Na5Tm4Si4O16F (space group I-4) by r2SCAN => elastic constant C11 200 GPa, elastic constant C12 90.4 GPa, elastic constant C13 76.4 GPa, elastic constant C33 239 GPa, elastic constant C44 57.9 GPa, elastic constant C66 54.7 GPa
orthorhombic SrTb₂O₄ (space group Pnma, No. 62) by r2SCAN => elastic constant C44 72.3 GPa, elastic constant C55 59.7 GPa, elastic constant C66 59.1 GPa
Ca8AuIn2 (space group C2/m) by r2SCAN => elastic constant C46 4.2 GPa
monoclinic NbNi₂Te₃ (space group P2₁/m, No. 11) by r²SCAN+rVV10 => elastic constant C44 34.0 GPa, elastic constant C55 20.4 GPa, elastic constant C66 15.4 GPa, elastic constant C15 4.4 GPa, elastic constant C25 6.0 GPa, elastic constant C35 25.9 GPa
TiVAl (space group C2/m) by r2SCAN => elastic constant C11 189 GPa, elastic constant C12 105 GPa, elastic constant C13 72.6 GPa, elastic constant C22 244 GPa, elastic constant C23 20.5 GPa, elastic constant C33 256 GPa
orthorhombic Tb₆Co₂Ga (space group Immm, No. 71) by r2SCAN => elastic constant C44 28.4 GPa, elastic constant C55 24.4 GPa, elastic constant C66 28.5 GPa
Y3IrGa3 (space group C2/m) by r2SCAN => elastic constant C11 145 GPa, elastic constant C12 59.3 GPa, elastic constant C13 48.9 GPa, elastic constant C22 136 GPa, elastic constant C23 71.6 GPa, elastic constant C33 135 GPa
monoclinic ScTiTa₂C₄ (space group P2/m, No. 10) by r2SCAN => elastic constant C44 210 GPa, elastic constant C55 213 GPa, elastic constant C66 213 GPa, elastic constant C15 -11.9 GPa, elastic constant C25 12.3 GPa, elastic constant C35 1.0 GPa
orthorhombic Sr₂SnS₃F₂ (space group Pnma, No. 62) by r2SCAN => elastic constant C11 93.8 GPa, elastic constant C12 38.7 GPa, elastic constant C13 22.8 GPa, elastic constant C22 92.8 GPa, elastic constant C23 37.1 GPa, elastic constant C33 75.4 GPa
CaFeTeO6 (space group P312) by r²SCAN+U => elastic constant C11 230 GPa, elastic constant C12 111 GPa, elastic constant C13 57.4 GPa, elastic constant C33 121 GPa, elastic constant C44 46.0 GPa, elastic constant C15 -15.3 GPa
La2HfVN5 (space group Cmc21) by r2SCAN => elastic constant C44 72.8 GPa, elastic constant C55 50.8 GPa, elastic constant C66 95.7 GPa
hexagonal CaPt₂ (space group P6₃/mmc, No. 194) by r2SCAN => elastic constant C11 246 GPa, elastic constant C12 114 GPa, elastic constant C13 87.6 GPa, elastic constant C33 241 GPa, elastic constant C44 34.2 GPa
ZnPdF4 (space group I-4) by r2SCAN (remark: elastically unstable) => elastic constant C11 -17.6 GPa, elastic constant C12 145 GPa, elastic constant C13 21.6 GPa, elastic constant C33 26.5 GPa, elastic constant C44 5.7 GPa, elastic constant C66 15.4 GPa
triclinic MgCr₂O₂(PO₄)₂ (space group P1̄, No. 2) by r²SCAN+U => elastic constant C44 108 GPa, elastic constant C55 105 GPa, elastic constant C66 59.2 GPa, elastic constant C14 3.2 GPa, elastic constant C15 20.2 GPa, elastic constant C16 0.0 GPa
monoclinic Ca₂ScZrAs₄ (space group P2/m, No. 10) by r2SCAN => elastic constant C11 121 GPa, elastic constant C12 39.0 GPa, elastic constant C13 53.2 GPa, elastic constant C22 122 GPa, elastic constant C23 53.4 GPa, elastic constant C33 112 GPa
tetragonal Ta₂NiAl (space group P4mm, No. 99) by r2SCAN => elastic constant C11 295 GPa, elastic constant C12 133 GPa, elastic constant C13 150 GPa, elastic constant C33 282 GPa, elastic constant C44 90.8 GPa, elastic constant C66 26.7 GPa
orthorhombic GdScO₃ (space group Imma, No. 74) by r2SCAN => elastic constant C11 275 GPa, elastic constant C12 82.3 GPa, elastic constant C13 123 GPa, elastic constant C22 243 GPa, elastic constant C23 126 GPa, elastic constant C33 360 GPa
triclinic Al₂Ti₇O₁₅ (space group P1̄, No. 2) by r²SCAN+U => elastic constant C44 65.9 GPa, elastic constant C55 89.0 GPa, elastic constant C66 108 GPa, elastic constant C14 -10.5 GPa, elastic constant C15 -0.3 GPa, elastic constant C16 0.6 GPa
monoclinic La₄NSe₂S (space group P2/m, No. 10) by r²SCAN+rVV10 => elastic constant C11 144 GPa, elastic constant C12 48.1 GPa, elastic constant C13 65.2 GPa, elastic constant C22 144 GPa, elastic constant C23 65.5 GPa, elastic constant C33 133 GPa
C9H13N5S2 (space group P-1) by r²SCAN+rVV10 => elastic constant C11 43.9 GPa, elastic constant C12 8.3 GPa, elastic constant C13 15.4 GPa, elastic constant C22 24.3 GPa, elastic constant C23 6.4 GPa, elastic constant C33 21.0 GPa
monoclinic C₄H₁₄Br₂N₂ (space group P2₁/c, No. 14) by r²SCAN+rVV10 => elastic constant C11 19.0 GPa, elastic constant C12 10.8 GPa, elastic constant C13 11.6 GPa, elastic constant C22 25.8 GPa, elastic constant C23 16.5 GPa, elastic constant C33 28.6 GPa
tetragonal Pd₅BiTe (space group P4/mmm, No. 123) by r2SCAN => elastic constant C11 156 GPa, elastic constant C12 97.8 GPa, elastic constant C13 119 GPa, elastic constant C33 143 GPa, elastic constant C44 37.2 GPa, elastic constant C66 6.1 GPa
tetragonal V₈Au (space group I4/mmm, No. 139) by r2SCAN => elastic constant C11 286 GPa, elastic constant C12 159 GPa, elastic constant C13 152 GPa, elastic constant C33 287 GPa, elastic constant C44 64.8 GPa, elastic constant C66 64.9 GPa
AgWO4 (space group P2/c) by r2SCAN (remark: elastically unstable) => elastic constant C44 25.7 GPa, elastic constant C55 75.7 GPa, elastic constant C66 -52.7 GPa, elastic constant C15 25.5 GPa, elastic constant C25 -3.0 GPa, elastic constant C35 51.0 GPa
Y4Ni3Ir (space group Pmm2) by r2SCAN => elastic constant C11 112 GPa, elastic constant C12 75.3 GPa, elastic constant C13 66.0 GPa, elastic constant C22 116 GPa, elastic constant C23 83.2 GPa, elastic constant C33 116 GPa
monoclinic CuMnFeTe₃ (space group P2₁/m, No. 11) by r²SCAN+rVV10 => elastic constant C11 33.4 GPa, elastic constant C12 19.4 GPa, elastic constant C13 15.2 GPa, elastic constant C22 60.3 GPa, elastic constant C23 17.5 GPa, elastic constant C33 57.3 GPa
tetragonal MnTi₄N₅ (space group I4/mmm, No. 139) by r2SCAN => elastic constant C11 523 GPa, elastic constant C12 164 GPa, elastic constant C13 143 GPa, elastic constant C33 475 GPa, elastic constant C44 170 GPa, elastic constant C66 218 GPa
C-type RhP₃O₉ by r2SCAN => elastic constant C44 57.9 GPa, elastic constant C55 52.8 GPa, elastic constant C66 63.3 GPa, elastic constant C15 -21.0 GPa, elastic constant C25 4.9 GPa, elastic constant C35 2.3 GPa
orthorhombic La₃RhSi₂ (space group Pnma, No. 62) by r2SCAN => elastic constant C44 35.7 GPa, elastic constant C55 29.2 GPa, elastic constant C66 29.8 GPa
triclinic La₄FeGa₃O₁₂ (space group P1̄, No. 2) by r²SCAN+U => elastic constant C45 -1.6 GPa, elastic constant C46 -4.5 GPa, elastic constant C56 -4.4 GPa
CuCNH2S2 (space group P212121) by r2SCAN => elastic constant C44 12.5 GPa, elastic constant C55 18.8 GPa, elastic constant C66 22.2 GPa
tetragonal Cu₄MnS₅ (space group I4̄, No. 82) by r2SCAN => elastic constant C16 7.7 GPa